DFT results

1. Hg3S2Se (space group Cm, no. 8): HSE06 (remark: doubtful: it includes the strain energy of another functional's geometry) configurational energy (Imm2 ordering taken as zero) 1.786 meV/atom
2. CdZn2Se3 (space group Cm), Cm order: PBE configurational energy (Imm2 ordering taken as zero) 8.318 meV/atom
3. As2Ga3P (space group Cm, no. 8): PBE configurational energy (Imm2 ordering taken as zero) 2.056 meV/atom
4. C3TaTiW (space group C2/c, no. 15): PBE (remark: doubtful: it includes the strain energy of another functional's geometry) configurational energy (Imm2 ordering taken as zero) -0.708 meV/atom
5. AuIn2Sb3 (space group Cm, no. 8), Cm ordering: RPBE (remark: doubtful: it includes the strain energy of another functional's geometry) configurational energy (Imm2 ordering taken as zero) -4.129 meV/atom
6. AsIn3Sb2 (space group Cc, no. 9), ordered P1 structure with 56% unlike-atom pairs: PBE configurational energy (Imm2 ordering taken as zero) -1.058 meV/atom
7. O6PbRu2Sr (space group Pmma, no. 51), ordered Pmma structure with 67% unlike-atom pairs: LDA (remark: doubtful: it includes the strain energy of another functional's geometry) configurational energy (Imm2 ordering taken as zero) 3.417 meV/atom
8. Ti3MoN2 (space group Pc): r2SCAN (remark: doubtful: it includes the strain energy of another functional's geometry) configurational energy (Imm2 ordering taken as zero) -22.05 meV/atom
9. NbSb2Ta (space group P1, no. 1), ordered P1 structure with 69% unlike-atom pairs: PBEsol configurational energy (Imm2 ordering taken as zero) -0.005 meV/atom
10. As3GaIn2 (space group Cm, no. 8), Cm ordering: HSEsol (remark: doubtful: it includes the strain energy of another functional's geometry) configurational energy (Imm2 ordering taken as zero) 6.303 meV/atom
11. Ta3NbN4 (space group C2/c): PBE (remark: doubtful: it includes the strain energy of another functional's geometry) configurational energy (Imm2 ordering taken as zero) -0.755 meV/atom
12. HfN3TiV (space group C2/m, no. 12): LAK (remark: doubtful: it includes the strain energy of another functional's geometry) configurational energy (Imm2 ordering taken as zero) 10.11 meV/atom
13. Al2HfMgO6 (space group Pmma, no. 51), ordered Pmma structure with 33% unlike-atom pairs: MACE-MPA-0 (machine-learned potential) configurational energy (Imm2 ordering taken as zero) 43.47 meV/atom
14. MgO3Zn2 (space group Cc, no. 9): rigid-ion Morse (force field) configurational energy (Imm2 ordering taken as zero) -0.077 meV/atom
15. BaO6SrZr2 (space group P4/mmm, no. 123), ordered P4/mmm structure with 67% unlike-atom pairs: PBEsol (remark: doubtful: it includes the strain energy of another functional's geometry) configurational energy (Imm2 ordering taken as zero) 16.94 meV/atom
16. BrCu3I2 (space group Cc, no. 9): r2SCAN (remark: doubtful: it includes the strain energy of another functional's geometry) configurational energy (Imm2 ordering taken as zero) -0.196 meV/atom